First-principles data

crystal  symmetry  case  measured  theory  remark  result
SnPtGe (110)  F-43m  4.4 Å thick layer  -  HISS  -  calculated electronic band gap 0.00 eV
Sr3Mg3Ga8  C2/m  neutral Sr vacancy (site 1 of 2), 28-atom cell, from the pure elements  -  PET-OMAD-S (machine-learned potential)  -  defect formation enthalpy ΔHf 2.55 eV
W₅Mo₅Ge₆  P1  neutral antisite W on the Mo sublattice (6-fold site), supercell size: 32 atoms, reference: pure elements  -  HSE06 hybrid DFT  doubtful: it includes the strain energy of another functional's geometry  defect formation enthalpy ΔHf 0.49 eV
TeSO₄  Cc  neutral O-site vacancy (site 4 of 4), supercell size: 24 atoms, reference: pure elements  -  HSE06 hybrid DFT  -  defect formation enthalpy ΔHf 2.46 eV
InBPAs  Pmm2  -  -  HSE06 hybrid DFT  -  density of states N(E) averaged over approximately EF ± 0.4 eV 0.018 states/eV per atom
AlGa₃S₄F₄  P3m1  -  -  rVV10  -  elastic tensor component C33 40.94 GPa; elastic tensor component C44 11.51 GPa; highest zone-center phonon frequency of the computed cell 775.1 1/cm; excess enthalpy over a mechanical mixture of P3m1 GaSF and P3m1 AlSF 0.852 meV per atom; polycrystalline Poisson's ratio ν (Hill average) 0.280
Ta₄WC₅ (001)  I4/mmm  11.0 Å thick layer  -  MS0  -  calculated electronic band gap 0.00 eV
PtPd₈Sn₂ (001)  Immm  5.9 Å thick layer  -  DFT-LDA  doubtful  density of states N(E) averaged over approximately EF ± 0.2 eV 0.849 states/eV per atom
delafossite silver indium oxide  -  Ca dopant on an Ag site, 1/7 substitution  undoped AgInO2 (α, delafossite, R-3m): band gap 1.92 eV  DFT-LDA  -  calculated widest DOS gap near the Fermi level EF 0.383 eV; calculated gap between the highest occupied and lowest unoccupied levels 0.000 eV
Fe₇Ni  I4/mmm  neutral antisite Ni on the Fe sublattice (site 2 of 3), 32-atom supercell, Fe-rich conditions  -  r2SCAN+rVV10  -  defect formation enthalpy ΔHf 0.35 eV
NdP₅ (001)  P2₁/m  10.4 Å thick layer  -  PBEsol+SOC  -  maximum spin magnetic moment on a single atom 3.048 Bohr magnetons; maximum absolute m_orb over all atomic sites 2.013 Bohr magnetons
cubic zinc peroxide  -  Fe dopant on a Zn site, 6.25% Fe substitution  -  r2SCAN meta-GGA  -  lattice parameter a 4.874 Å; avg. dopant–NN distance (6 neighbors) 2.081 Å; relative change in volume per atom 0.086 %
InGa6AsSb6  Cm  neutral Ga vacancy (site 2 of 6), 42-atom cell  -  GGA-PBEsol  -  mean outward NN displacement Δr around the defect -0.165 Å; maximum atomic displacement in the host lattice 0.599 Å
BaPt2Sb2  C2/m  neutral Pt vacancy (next to 1 Pt and 4 Sb), 40-atom cell, from the pure elements  -  BLYP  doubtful: it includes the strain energy of another functional's geometry  defect formation enthalpy ΔHf 0.26 eV
Sr₄Pd₅Zn₃  P-6m2  -  -  r2SCAN meta-GGA  -  density of states N(E) averaged over approximately EF ± 0.4 eV 0.365 states/eV per atom
ZrPd₂In (110)  Fm-3m  9.2 Å thick layer  -  MS-PBEl  -  density of states N(E) averaged over approximately EF ± 0.2 eV 0.643 states/eV per atom
Zr₃Cu₄Si₄  C2/m  W dopant on a Zr site (12-fold site), 1/9 substitution  -  WC  -  density of states N(E) averaged over approximately EF ± 0.4 eV 0.430 states/eV per atom
PdAsO₄ (110)  I4₁md  4.6 Å thick layer  -  HSE06 hybrid DFT  -  calculated electronic band gap 0.00 eV
Sr₂Cu₆As₅ (101)  I4/mmm  12.4 Å thick layer  -  rev-vdW-DF2  doubtful: it includes the strain energy of another functional's geometry  surface energy σ 0.79 J/m^2
Ti₂SiMoC₄  P3m1  N dopant on a C site (next to 1 Si and 3 Ti), 1/16 substitution  -  r2SCAN meta-GGA  -  lattice parameter a 3.235 Å; c 10.81 Å; avg. dopant–NN distance (4 neighbors) 1.977 Å; relative change in volume per atom -0.632 %
SrTiO₃ (STO)  R-3c  neutral Ti-site vacancy, supercell size: 40 atoms  undoped SrTiO3 (Pm-3m): band gap 3.2 eV (bulk)  B3LYP  -  calculated widest DOS gap near the Fermi level EF 1.707 eV; calculated gap between the highest occupied and lowest unoccupied levels 0.000 eV; maximum spin magnetic moment on a single atom 0.476 Bohr magnetons
ZrAg₂In (110)  Fm-3m  9.5 Å thick layer  -  HSE06 hybrid DFT  doubtful: it includes the strain energy of another functional's geometry  surface energy σ 1.24 J/m^2
LaScPd₂Ga₂ (10-10)  P-3m1  3.8 Å thick layer  -  HSE06 hybrid DFT  -  calculated electronic band gap 0.00 eV
BaNiSn (001)  P2₁3  3.4 Å thick layer  -  HSE06 hybrid DFT  doubtful: it includes the strain energy of another functional's geometry  surface energy σ 0.75 J/m^2